## Mg-Hf co-doped wurtzite AlN with 16.7% Mg and 16.7% Hf on the cation sites, (0001) film at -1% biaxial strain, one quasi-random Al32Mg8Hf8N48 cell, single domain
DFT (LDA) results
remark: not checked against measurements
piezoelectric tensor element e33: 2.24 C m⁻²
piezoelectric tensor element e31: -0.74 C m⁻²
piezoelectric tensor element e15: -0.40 C m⁻²
piezoelectric stress constant e31,f of a clamped thin film: -1.92 C m⁻²

## wurtzite ZnO alloyed with Mg at 16.7% of the cation sites, (0001) film at +3% biaxial strain, one quasi-random Zn40Mg8O48 cell, single domain
r2SCAN+rVV10 results
remark: not checked against measurements
piezoelectric tensor element e33: 2.01 C m⁻²
piezoelectric tensor element e31: -0.49 C m⁻²
piezoelectric tensor element e15: -0.38 C m⁻²
piezoelectric stress constant e31,f of a clamped thin film: -2.03 C m⁻²

## HfO2 in the polar orthorhombic (Pca2₁) phase with anion-site N (3.12%) and compensating vacancies on 1.56% of the O sites, stress-free, Hf32O61N2 cell, single domain, axis 1 the long one and 3 along the polarization as counted from fluorite
r2SCAN+rVV10 results
remark: not checked against measurements
piezoelectric tensor element e33: -1.09 C m⁻²
piezoelectric tensor element e31: -1.33 C m⁻²
piezoelectric tensor element e32: -1.28 C m⁻²
piezoelectric tensor element e15: -0.17 C m⁻²
piezoelectric tensor element e24: 0.62 C m⁻²

## wurtzite GaN with Zn on 25% of the cation sites and Nb on 12.5% of the cation sites, stress-free, one quasi-random Ga30Zn12Nb6N48 cell, single domain
r2SCAN+rVV10 results
remark: not checked against measurements
piezoelectric tensor element e33: 1.08 C m⁻²
piezoelectric tensor element e31: -0.39 C m⁻²
piezoelectric tensor element e15: -0.22 C m⁻²
piezoelectric stress constant e31,f of a clamped thin film: -0.78 C m⁻²